DFT results

Co in P6$_{3}$/mmc, No. 194, 1/3⟨11-20⟩(0001) edge dislocation, b = 1/3⟨11-20⟩, ξ ∥ ⟨1-100⟩, gliding on (0001), dipole configuration under periodic boundary conditions, core spacing 22 Å | RPBE (remark: not checked against measurements) | dislocation energy per unit length, including core and elastic contributions 0.828 eV/Å | elastic energy prefactor Kb²/(4π) of the dislocation line 0.425 eV/Å | dislocation formation volume per unit length 2.5 Å³/Å
indium nitride InN in P6$_{3}$mc, No. 186, non-dissociated basal ⟨a⟩ screw dislocation, Burgers vector 1/3⟨11-20⟩, line along ⟨11-20⟩, core structure: shuffle set, in the middle of a six-membered ring, dipole array with cores 17 Å apart | HSE06 on r²SCAN geometries (remark: not checked against measurements; the cell has little or no gap, so it may not be converged) | dislocation energy per unit length, including core and elastic contributions 0.945 eV/Å
aluminum phosphide AlP in F$\bar{4}$3m, No. 216, 30-degree Shockley partial, Burgers vector 1/6⟨112⟩, line along ⟨110⟩, glide plane (111), core structure: glide set, with its core atoms paired along the line, dipole array with cores 19 Å apart | HSE06 on r²SCAN geometries (remark: not checked against measurements) | average line energy of the Al- and P-terminated dislocation cores, sum of core, elastic strain and fault terms 0.446 eV/Å
ZnSe in F-43m, 30° Shockley partial, Burgers vector 1/6⟨112⟩, line along ⟨110⟩, glide plane (111), core structure: glide set, unreconstructed, dipole array with cores 19 Å apart | dielectric-dependent r²SCAN hybrid on r²SCAN geometries (remark: not checked against measurements) | average line energy of the Se- and Zn-terminated dislocation cores, sum of core, elastic strain and fault terms 0.319 eV/Å
SiC in P6$_{3}$mc, No. 186, 30° basal-plane Shockley partial, 4H polytype, Burgers vector 1/3⟨1-100⟩, line along ⟨11-20⟩, glide plane (0001), core structure: glide set, with its core atoms paired along the line, dipole array with cores 17 Å apart | dielectric-dependent r²SCAN hybrid on r²SCAN geometries (remark: not checked against measurements) | average line energy of the C- and Si-terminated dislocation cores, sum of core, elastic strain and fault terms 1.050 eV/Å
indium arsenide InAs in F$\bar{4}$3m, No. 216, 90-degree Shockley partial, Burgers vector 1/6⟨112⟩, line along ⟨110⟩, glide plane (111), core structure: glide set, with the double-period reconstruction, dipole array with cores 21 Å apart | HSE06 on r²SCAN geometries (remark: not checked against measurements) | average line energy of the As- and In-terminated dislocation cores, sum of core, elastic strain and fault terms 0.446 eV/Å
gallium nitride GaN in P6$_{3}$mc, No. 186, pure edge threading dislocation with b = 1/3⟨11-20⟩, Burgers vector 1/3⟨11-20⟩, line along [0001], glide plane (1-100), core structure: 8 ring, dipole array with cores 18 Å apart | dielectric-dependent r²SCAN hybrid on r²SCAN geometries (remark: not checked against measurements) | dislocation energy per unit length, including core and elastic contributions 2.537 eV/Å
Ge in Fd-3m, perfect 60° dislocation, Burgers vector 1/2⟨110⟩, line along ⟨110⟩, glide plane (111), core structure: glide set, with a 5/7 ring and a single period, dipole array with cores 20 Å apart | HSE06 on r²SCAN geometries (remark: not checked against measurements; the cell has little or no gap, so it may not be converged) | dislocation energy per unit length, including core and elastic contributions 1.051 eV/Å
BP in F$\bar{4}$3m, No. 216, perfect dislocation of pure screw character, b = 1/2⟨110⟩, line direction ⟨110⟩, lowest-energy core found, periodic dislocation dipole, core separation 16 Å | dielectric-dependent r²SCAN hybrid on r²SCAN geometries (remark: not checked against measurements; a split core, whose energy depends on the cell; the lowest core is split in two, so its energy depends on the cell) | dislocation energy per unit length, including core and elastic contributions 1.658 eV/Å
zinc oxide ZnO in P6$_{3}$mc, No. 186, a+c mixed-character threading dislocation, Burgers vector 1/3⟨11-23⟩, line along [0001], glide plane (1-100), core structure: 5/7 ring, dipole array with cores 18 Å apart | HSE06 on r²SCAN geometries (remark: not checked against measurements) | dislocation energy per unit length, including core and elastic contributions 1.943 eV/Å
cadmium telluride CdTe in F$\bar{4}$3m, No. 216, undissociated 60° dislocation, Burgers vector 1/2⟨110⟩, line along ⟨110⟩, glide plane (111), core structure: glide set, with a 5/7 ring and a single period, dipole array with cores 22 Å apart | HSE06 on r²SCAN geometries (remark: not checked against measurements) | dislocation line energy (core + elastic), average of the Cd and Te cores 0.598 eV/Å
C in Fd-3m, Frank partial of interstitial type, Burgers vector 1/3⟨111⟩, line along ⟨110⟩, fault plane (111), core structure: 5/7 ring, with every atom fourfold, dipole array with cores 13 Å apart | dielectric-dependent r²SCAN hybrid on r²SCAN geometries (remark: not checked against measurements) | E$_{core}$ + E$_{el}$ + E$_{SF}$ per unit length of dislocation 3.989 eV/Å
gallium phosphide GaP in F$\bar{4}$3m, No. 216, 90-degree Shockley partial, Burgers vector 1/6⟨112⟩, line along ⟨110⟩, glide plane (111), core structure: glide set, with the single-period reconstruction, dipole array with cores 19 Å apart | dielectric-dependent r²SCAN hybrid on r²SCAN geometries (remark: not checked against measurements; the cell has little or no gap, so it may not be converged) | average line energy of the Ga- and P-terminated dislocation cores, sum of core, elastic strain and fault terms 0.703 eV/Å
gallium antimonide GaSb in F$\bar{4}$3m, No. 216, perfect dislocation of pure screw character, Burgers vector 1/2⟨110⟩, line along ⟨110⟩, core structure: shuffle set, in the middle of a six-membered ring, dipole array with cores 21 Å apart | HSE06 on r²SCAN geometries (remark: not checked against measurements) | dislocation energy per unit length, including core and elastic contributions 0.711 eV/Å
Mo in Im$\bar{3}$m, No. 229, mixed-character (71°) 1/2⟨111⟩ dislocation, dislocation with b = 1/2⟨111⟩ lying along ⟨111⟩ in the (110) slip plane, periodic dipole model, 22 Å between cores | r²SCAN on PBEsol geometries (remark: not checked against measurements) | dislocation energy per unit length, including core and elastic contributions 1.613 eV/Å